DFT results

An atomically thin sheet of NbMoS4 was studied in LDA, where its work function equals 6.3 eV.
An antimony dopant on a tellurium site in a sheet of MoSTe (25% Sb) was studied in PBE (remark: doubtful), where its work function equals 5.6 eV.
Within PBE, the (11-20) surface of TaVC2 (R-3m, rhombohedral) (6.2 Å film) is found to have a work function of 4.2 eV.
Within PBEsol, the (010) surface of ordered MnP0.5As0.5 (Pmc21, orthorhombic) (17.7 Å film) is found to have a work function of 3.8 eV.
The (001) surface of CuAgMg2As2 (P-4m2, tetragonal) (6.6 Å film) was studied in PBE, where its work function equals 3.6 eV.
Within rVV10, an atomically thin sheet of SnTiSe4 (Pmn21, orthorhombic) (4 layers) is found to have a work function of 5.9 eV.
Within r2SCAN, the (0001) surface of CdAg3 (P63/mmc, hexagonal) (4.8 Å film) is found to have a work function of 4.4 eV.
Within LDA, the (001) surface of Te (Pm-3m) (16.0 Å film) is found to have a work function of 4.9 eV. Experimentally, Te (P3121) has a work function of 4.73 eV (approximate, photoelectric threshold).